According to SCAN+rVV10, In2SnCl2Br2 (C2/m, monoclinic) has an enthalpy of formation of -0.9 eV atom⁻¹.
According to r2SCAN, Tl2NbIO6 (R3m, rhombohedral) has an enthalpy of formation of -1.4 eV atom⁻¹.